Calculated properties

Crystal, Theory, Remark, Inverse interface capacitance with relaxed ions [m²/F], Added equivalent oxide thickness with relaxed ions [Å]
GeO2 (10-10) [P3121] on an Au (111) [Fm-3m] substrate, r2SCAN+rVV10, an idealized interface; this method failed its lab check, -1.7, -0.6
BaZrO3 (100) [Pm-3m] on an Ag (100) [Fm-3m] substrate, r2SCAN+rVV10, it rests on a soft mode; an idealized interface; this method failed its lab check, 1.6, 0.5
YF3 (010) [Pnma] on a TaN (100) [Fm-3m] substrate, r2SCAN+rVV10, an idealized interface; this method failed its lab check, -1.0, -0.4
HfO2 (001) [P42/nmc] (distorted by relaxation) on a Ta (100) [Im-3m] substrate, r2SCAN+rVV10, an idealized interface; this method failed its lab check, 0.0, 0.0
P4/nmm LaOCl(001) on P-6m2 WN(10-10), r2SCAN+rVV10, an idealized interface; this method failed its lab check, 4.8, 1.6
ZrO2 (100) [P42/nmc] (distorted by relaxation) on a WC (11-20) [P-6m2] substrate, r2SCAN+rVV10, it rests on a soft mode; an idealized interface; this method failed its lab check, -4.1, -1.4
HfO2 (011) [Pbca] on a WN (0001) [P-6m2] substrate, r2SCAN+rVV10, an idealized interface; this method failed its lab check, 0.0, 0.0
"Ga2O3 (0001) [R-3c] on a RuAl (111) [Pm-3m] substrate, which rearranged", r2SCAN+rVV10, carriers leaked into the film; an idealized interface; this method failed its lab check, -0.8, -0.3
ZrO2 (210) [Pca21] on a Ti (0001) [P63/mmc] substrate, r2SCAN+rVV10, an idealized interface; this method failed its lab check, -0.6, -0.2
AlF3 (01-12) [R-3c] on a NiSi (001) [Pnma] substrate, r2SCAN+rVV10, an idealized interface; this method failed its lab check, -2.9, -1.0
C2/m Al2O3(100) on Fm-3m Ag(100), r2SCAN+rVV10, an idealized interface; this method failed its lab check, 1.7, 0.6
HfO2 (110) [Fm-3m] on a Ni (110) [Fm-3m] substrate, r2SCAN+rVV10, it rests on a soft mode; an idealized interface; this method failed its lab check, 1.3, 0.4
YScO3 (001) [Pnma] on a WC (10-11) [P-6m2] substrate, r2SCAN+rVV10, an idealized interface; this method failed its lab check, -0.7, -0.2
La2O3 (110) [Ia-3] on a Mo (110) [Im-3m] substrate, r2SCAN+rVV10, an idealized interface; this method failed its lab check, -0.5, -0.2
HfO2 (110) [Pca21] on a Pd (111) [Fm-3m] substrate, r2SCAN+rVV10, an idealized interface; this method failed its lab check, 0.6, 0.2
Pnma YF3(010) on Fm-3m TiC(100), r2SCAN+rVV10, an idealized interface; this method failed its lab check, 1.5, 0.5
BeO (10-10) [P63mc] on an Al (100) [Fm-3m] substrate, r2SCAN+rVV10, an idealized interface; this method failed its lab check, -2.1, -0.7
R-3c Al2O3(0001) on Fm-3m Ir(111), r2SCAN+rVV10, an idealized interface; this method failed its lab check, -3.0, -1.0
Lu2O3 (110) [Ia-3] on a Ta (110) [Im-3m] substrate, r2SCAN+rVV10, an idealized interface; this method failed its lab check, -0.6, -0.2
Ca(OH)2 (0001) [P-3m1] on a Rh (111) [Fm-3m] substrate, r2SCAN+rVV10, an idealized interface; this method failed its lab check, -9.0, -3.1
HfZrO4 (10-2) [P21] on a Pt (111) [Fm-3m] substrate, r2SCAN+rVV10, an idealized interface; this method failed its lab check, 0.7, 0.2
YScO3 (100) [Pnma] on an Ir (100) [Fm-3m] substrate, r2SCAN+rVV10, an idealized interface; this method failed its lab check, 0.2, 0.1
ZrO2 (100) [P42/nmc] (distorted by relaxation) on a TiC (100) [Fm-3m] substrate, r2SCAN+rVV10, it rests on a soft mode; an idealized interface; this method failed its lab check, 1.5, 0.5
Ca(OH)2 (0001) [P-3m1] on a W (110) [Im-3m] substrate, r2SCAN+rVV10, an idealized interface; this method failed its lab check, -3.0, -1.0
Fm-3m SrF2(110) on monolayer WSe2, r2SCAN+rVV10, an idealized interface; this method failed its lab check, 7.0, 2.4
TiO2 (100) [P42/mnm] on a WC (10-10) [P-6m2] substrate, r2SCAN+rVV10, it rests on a soft mode; an idealized interface; this method failed its lab check, 0.4, 0.1
LaOF (001) [P4/nmm] on a single-layer MoS2 substrate, r2SCAN+rVV10, an idealized interface; this method failed its lab check, 4.1, 1.4
CaF2 (110) [Fm-3m] on an Al (110) [Fm-3m] substrate, r2SCAN+rVV10, an idealized interface; this method failed its lab check, -3.6, -1.3
HfZrO4 (10-2) [P21] on a TiAl (101) [P4/mmm] substrate, r2SCAN+rVV10, an idealized interface; this method failed its lab check, -0.1, 0.0
AlN (11-20) [P63mc] on a Pt (111) [Fm-3m] substrate, r2SCAN+rVV10, an idealized interface; this method failed its lab check, -0.3, -0.1
MgO (100) [Fm-3m] on a RuO2 (100) [P42/mnm] substrate, r2SCAN+rVV10, an idealized interface; this method failed its lab check, -0.6, -0.2
P-3m1 Mg(OH)2(0001) on Fm-3m Rh(111), r2SCAN+rVV10, an idealized interface; this method failed its lab check, -0.3, -0.1